1. SrGa2 (P6/mmm, No. 191): GGA-PBE V/N 26.5 Å3/atom